First-principles data

the Σ9 (111)/(-1-15)[1-10] asymmetric tilt grain boundary in CsCl-type RuAl was studied in LAK + Landauer transport (remark: the same calculation in r2SCAN missed its lab check on pure metals' clean boundaries), where its specific resistance equals 1.51 fΩ m², its mean electron reflection probability (incident from the (111) grain) equals 68.0 %, its mean electron reflection probability (incident from the (-1-15) grain) equals 65.6 % and its Landauer conductance per area equals 0.4437 ×10¹⁵ S/m². gaseous CrO2(OEt)2 was studied in PBE0-D3(BJ), where its dipole moment equals 3.63 D, its HOMO energy equals -8.47 eV, its calculated HOMO-LUMO gap equals 5.32 eV, its zero-point energy equals 391.0 kJ/mol, its standard entropy at 298 K equals 438 J/(mol K) and its harmonic wavenumber of the strongest infrared band equals 1126 cm-1. A Zn atom (bonded to 4 O; 3.91 Å from the defect) at an O vacancy (charge 0; the missing O was bonded to 1 Ga and 3 Zn; nearest metals Ga at 1.6 Å, Zn at 1.8 Å, Zn at 2.5 Å, Zn at 2.7 Å and Ga at 3.6 Å) in amorphous Ga-Zn oxide (Ga:Zn = 1:1) was studied in HSE06 on r²SCAN geometries (remark: such values missed their lab check; a learned potential made the glass), where its quadrupole coupling C_Q of ⁶⁷Zn equals -22.7 MHz. Within PBE0-D3(BJ), gaseous SiH3(OSiH3) is found to have a dipole moment of 0.30 D, a HOMO energy of -8.74 eV, a calculated HOMO-LUMO gap of 8.24 eV, a zero-point energy of 143.1 kJ/mol, a standard entropy at 298 K of 315 J/(mol K) and a harmonic wavenumber of the strongest infrared band of 950 cm-1. substitutional N on the O site in amorphous In-Ga-O (In:Ga = 1:2) (O site, original bond lengths 1.78 Å (Ga), 2.05 Å (In), 2.12 Å (In)) was studied in HISS (remark: a learned potential made the glass; not checked against measurements, and a related check on crystals missed; a single hole may be bound too weakly; one site in one model; includes a lasting rearrangement of the glass), where its effective correlation energy U equals 2.42 eV. Within CCSD(T)//ωB97X-D3(BJ), ion-pair production in the gas phase (e + SiClBrI → SiClBr⁺ + I⁻ + e) (remark: not checked against measurements) is found to have a thermochemical threshold energy at 0 K of 7.82 eV. Within binary-encounter-Bethe (BEB) theory on Hartree-Fock orbitals with an ωB97M-V threshold, gaseous RuCl(OH) (name: chloro(hydroxo)ruthenium) (remark: not checked against measurements; Hartree-Fock's electronic state may differ from DFT's) is found to have a total electron-impact ionization cross section at 70 eV of 9.42 Å², a total electron-impact ionization cross section at 100 eV of 9.36 Å², a total electron-impact ionization cross section at 200 eV of 7.71 Å², a total electron-impact ionization cross section at 500 eV of 4.68 Å² and a total electron-impact ionization cross section at 1000 eV of 2.88 Å². Within ωB97M-V//r²SCAN+rVV10, the ligand transfer F* + GeCl4 → Cl* + GeFCl3, which hands Cl to a top In atom (originally bonded to 6 F) on InF3(01-12) facet (surface unit cell of 1.17 nm²) (remark: r2SCAN+rVV10 missed its lab check on barriers) is found to have an activation barrier (from the adsorbed state) of 0.30 eV, a transition-state energy (relative to the separated reactants) of -0.17 eV, a reverse barrier (from the adsorbed products) of 0.44 eV and an overall barrier (largest rise from any state to a later one, desorption included) of 0.37 eV. Within HSE06-D3(BJ)//r²SCAN+rVV10, the reaction SiH4(g) + NH2* → NH(SiH3)* + H2(g) (exchange with a surface group; the two bonds swap partners) at a surface Ga atom on (0001) surface of GaN, hydrogen-terminated away from the reaction site (3/4 ML H, with an H-terminated Ga neighbour, 1.05 nm² supercell) (remark: not checked against measurements; a higher saddle may lie on the way; the saddle covers only a later part of the step; the surface rearranged as it relaxed) is found to have an activation barrier (from the start of the path) of 1.28 eV, a transition-state energy (relative to the separated reactants) of -0.48 eV and a reverse barrier (from the adsorbed products) of 0.39 eV. Within B3LYP-D4/C-PCM, the first transition state in the aqueous oxidation of the Si-Si bond of Si(OSiH3)(SiH3)2-SiH3 (a cluster model of silicon under its native oxide) by peracetic acid (3 further explicit waters, etchant at 1 mol/L, multistep oxidation; at this point: Si-O forms and 2 H transfers) is found to have a Si-Si distance (bond to the leaving group) of 2.350 Å, a magnitude of the imaginary frequency of 184 cm-1, a Si-O distance (forming bond) of 2.191 Å and an angle between the forming bond and the bond to the leaving group of 82 degrees. Within rev-vdW-DF2, CF_ad → C_ad + F_ad on the (211) surface of Ir (remark: this method missed its lab check) is found to have an activation barrier from the adsorbed reactant of 1.04 eV. Si(100)-(2×1), with one OH and one H on each dimer, and every OH on the same side of the row, after replacing 2.5 OH per nm² by F (1.18 nm² cell) was studied in r²SCAN+rVV10 (remark: from a provisional projection), where its mean ICOHP of the intact back bonds to Si before the modification (surface Si bonded to 1 F of the added atoms) equals -5.39 eV and its mean ICOHP of the intact back bonds to Si after the modification (surface Si bonded to 1 F of the added atoms) equals -5.48 eV.